First-principles data

crystal & space group & system & theory & remark & result \\
\hline
trigonal Al3BiAsSb & P3m1 & (11-20) facet, t_film = 4.3 Å & LDA & - & calculated bandgap energy 1.5 eV \\
monoclinic Si4GeSn3 & P2 & neutral vacancy on the silicon sublattice (site 2 of 3), 32-atom supercell & PBEsol & - & D(E) averaged from about 0.4 eV below to about 0.4 eV above E_F 0.225 states/eV per atom \\
Hf2Zr2TiN5 & R-3m & Ta substituting for Zr, 25% Ta & PBEsol & - & lattice constant a 3.151 Å; lattice parameter c 38.38 Å; average distance from the dopant site to its 6 nearest neighbors 2.200 Å; per-atom volume change ΔV/V_0 -1.281 % \\
SrCaPCl & P4/mmm & (110) surface, 6.1 Å film & MACE-MPA-0+D3(BJ) (machine-learned potential) & - & specific surface energy 0.5 J m⁻² \\
LiMgPdHg & F-43m & - & PBE & - & E_f -0.5 eV per atom \\
orthorhombic tungsten molybdenum oxide WMoO6 & Pmn21 & free-standing 2D crystal, 2L & r²SCAN+rVV10 & - & E_vac − E_CBM 7.6 eV \\
orthorhombic intermetallic TiTaAl4 & Amm2 & (010) facet, t_film = 7.9 Å & r2SCAN & doubtful: it includes the strain energy of another functional's geometry & specific surface energy 1.9 J m⁻² \\
orthorhombic intermetallic FePt2Ni & Pmmm & (110) facet, t_film = 8.6 Å & PBEsol & - & net spin moment 1.1 μB/atom \\
NaCl & - & (001) film, about 14 Å thick, with K for the outermost Na & LDA & - & E_vac − E_VBM 5.4 eV \\
trigonal K2Sn2CTe & P3m1 & (11-20) facet, t_film = 3.8 Å & PET-OMat-S (machine-learned potential) & - & specific surface energy 0.1 J m⁻² \\
trigonal WMoSe3Te & P3m1 & - & HSE06 & - & calculated largest gap near E_F 1.185 eV; calculated HOMO-LUMO gap 1.185 eV \\
monoclinic intermetallic Na6ZnSn2 & C2/m & (010) facet, t_film = 10.9 Å & PBEsol & - & mean nearest-neighbour (NN) spacing 2.916 Å; distance between the top and bottom atomic planes of the slab 8.464 Å; shortest interatomic distance 2.553 Å \\
tetragonal Fe2SSe & P4mm & free-standing 2D crystal, 5L & PBE+D3(BJ) & doubtful & mean nearest-neighbour (NN) spacing 2.188 Å; thickness excluding van der Waals radii 23.04 Å; average spacing between neighboring layers 5.108 Å \\
orthorhombic Sn3Sb2As & Immm & - & LDA & - & bulk modulus K 64 GPa \\
orthorhombic barium strontium silicide BaSrSi4 & C2221 & - & PBE & - & E_f -0.4 eV per atom \\
InAl4P3As2 & R3m & (11-20) surface, 8.0 Å film & r²SCAN+rVV10 & - & E_vac − E_VBM 5.8 eV \\
tetragonal intermetallic Cs5Sr2Bi3 & I4/mmm & - & PET-OMat-S+D3(BJ) (machine-learned potential) & - & elastic stiffness coefficient c44 7.06 GPa; highest Gamma-point phonon wavenumber of the calculated cell 110.8 1/cm; Voigt-Reuss-Hill Poisson ratio ν_VRH 0.265; polycrystalline longitudinal elastic wave velocity v_l 2.212 km/s; speed of sound (shear waves, polycrystal) 1.251 km/s; Θ_D (elastic) 112.2 K \\
cubic argentous oxide & Pn-3m & phosphorus on the oxygen site, 1 in every 8 substituted & LAK & doubtful: it includes the strain energy of another functional's geometry & substitutional energy 2.1 eV \\
monoclinic Bi3SbTe6 & Pm & free-standing 2D crystal, 2L & HSE06@PBE & - & calculated bandgap energy 0.8 eV \\
NaYO2 & R-3m & (11-20) surface, 5.1 Å film & PBE & - & specific surface energy 1.5 J m⁻² \\
trigonal Sn3GeSe8 & P-3m1 & free-standing 2D crystal, 2L & LDA & - & E_vac − E_VBM 6.0 eV \\
orthorhombic molybdenum rhenium sulfide Mo3ReS8 & Imm2 & - & optB88-vdW & - & D(E) averaged from about 0.4 eV below to about 0.4 eV above E_F 0.242 states/eV per atom \\
CaF2 & P42/mnm & - & PBE & - & highest Gamma-point phonon wavenumber of the calculated cell 413.2 1/cm \\
HgPb2Sn & Cm & (010) surface, 6.8 Å film & PBE & doubtful & density of states at the Fermi level 0.377 states/eV per atom \\